First-principles data

According to r²SCAN, rhombohedral Gd3 O6 Sc1(11-20) (R-3, #148) (terminated by a half-occupied layer of Gd, with O beneath) has an offset of occupied surface levels above the VB edge of 0.11 eV, an unoccupied surface-state position below the conduction band edge of 2.11 eV and an isotropic part of the surface stress tensor (positive for tension) of 0.4 N/m.
According to HSE, V_Li in orthorhombic Li2 Mg2 O12 S3 (Pbcn, #60) (remark: further charges may be stable) has a (0/-) acceptor level above the valence band of 0.74 eV and a (0/-) acceptor level below the conduction band of 7.03 eV.
At the r²SCAN level, a statistically disordered mixed crystal of BaNb0.75Sn0.25O3 (Pm-3m, #221) shows an E_mix of 19.1 meV/atom, a regular solution parameter Ω of 0.510 eV per shared site, a net magnetic spin moment μ_spin of 0.03 Bohr magnetons per atom, a calculated density of 6.80 g/cm³ and a V/V_Vegard − 1 of 0.2 %.
At the r2SCAN+rVV10 with HSE06 band edges level, V_Cu in monoclinic Cu2 Mg1 S1 Si1 Te3 (Cm, #8) (at the allowed chemical potentials that minimize its formation energy) shows an energy of formation for net charge 0 with the electron chemical potential at the VBM of 0.64 eV and an energy of formation for net charge -1 with the electron chemical potential at the VBM of 0.70 eV.